Simulation summary

aqueous-phase Ge–Ge cleavage reaction of Ge(GeH3)(OH)F-GeH3 (a cluster model for Ge) with HF, 3 further explicit waters, etchant at 1 mol/L, associative path; ωB97M-V/C-PCM//B3LYP-D4 (remark: this method missed its lab check; ωB97M-V's barriers for Ge and SiGe are far above those from measured etch rates); overall free-energy barrier ΔG‡ (25 °C, largest climb from the reactants or any earlier minimum) 150.1 kJ mol⁻¹; log10 of the Eyring rate constant per bond (s⁻¹) at 25 °C and 1 M etchant -13.5
wurtzite GaN, defect pair of a Zn-for-Ga substitution and an interstitial F atom, charge -1, spin 1/2, about Cs symmetry, nucleus: N with 3 Ga at 1.89 to 1.94 Å, with the most spin; HSE; principal component of A(¹⁴N) with the smallest absolute value -6.07 MHz; intermediate-magnitude principal value of the ¹⁴N hyperfine tensor -6.25 MHz; largest-magnitude principal component of the nitrogen-14 hyperfine interaction 111 MHz; core spin-polarisation contribution to the ¹⁴N Fermi contact term -39.8 MHz
bare tetragonal SrTiO3(001), SrO-ended, ordered monolayer of the phosphonic acid C8H19O3P (R-PO(OH)2 → RPO3H* + H*, R = octyl, H* on a surface anion), 4.95 molecules per nm², 3 per cell; BEEF-vdW on rev-vdW-DF2 geometries (remark: not checked against measurements); energy of reaction per attached molecule starting from the unfunctionalised substrate and the gas (negative if downhill) -2.77 eV
zinc-blende GaAs in F-43m, S on As's site next to Si on Ga's site, charge 0, atom: Si with 3 As at 2.44 to 2.45 Å and 1 S at 3.10 Å, part of the defect; r²SCAN; ground-state Bader charge of Si 0.72 e
interstitial C near the interface of nitrided SiO2 on 4H-SiC(11-20), 0.1 Å into the amorphous SiO2 from interface 2, bonded to 1 H + 1 N + 1 Si at charge +2, bonded to 1 O + 2 Si at charge -2; r²SCAN (remark: one site in one model; includes a wider rearrangement of the stack; its rebonding leaves an atom further out short of a bond; the defect moves or rebonds away from this site; not converged with the cell's size; the same calculation in HSE06 missed its lab check); effective U for charge state -1 -0.62 eV
Be-doped rock-salt ZnO (4 Be replacing Zn in 16 formula units), one quasi-random cell, stress-free, space group P1, pseudocubic axes a ≤ b ≤ c; PBEsol on r2SCAN+rVV10 geometries (remark: not checked against measurements; the rock-salt cell is probably only metastable; the rock-salt cell is far from its ideal form; functionals give different forms of the rock-salt cell); mean Born dynamical charge of beryllium in the a direction 1.97 e; average Z*_bb(Be) 1.89 e; mean Be Born charge Z* parallel to the c axis 1.78 e; mean Born dynamical charge of zinc in the a direction 2.23 e; average Z*_bb(Zn) 2.22 e; mean Zn Born charge Z* parallel to the c axis 2.26 e
SiF2N(CH3)2 on the mixed silicon/titanium-terminated Ti5Si3 (0001) surface; r2SCAN+rVV10//rev-vdW-DF2 (remark: the same calculation in rev-vdW-DF2 missed its lab check; run without spin, with rev-vdW-DF2's change with spin added; the program warned about an electronic state); E_f vs. CH4(g), NH3(g), SiH4(g), HF(g) and H2(g) -3.60 eV
the aqueous cleavage of the Mo-O bond of MoO2(OH)-OMoO2OH (a cluster model of MoO3) by HF, 6 further explicit waters, etchant at 1 mol/L, a path on which the metal first binds the new group; LC-ωPBE-D3(BJ)/SMD//B3LYP-D4 (remark: this method missed its lab check; the change with temperature is unreliable; the metal has fewer neighbors than in many solids, so may react far more easily than its film; the metal may hold too few waters; ωB97M-V's barriers on metals are below measured ones; forms with a further bridge, which can be much lower, were left out); log10 of the Eyring rate constant per bond (s⁻¹) at 80 °C and 1 M etchant 5.5